DFT results

isolated W adatom on a pseudomorphic Zn monolayer on Cu(100); GGA-PBEsol (remark: not checked against measurements; a lower route may have been missed; the adatom is metastable, as it's lower once it enters or rearranges the surface; functionals disagree on its spin; the added element's arrangement is assumed); activation barrier for atomic exchange between the adatom and the surface layer 0.131 eV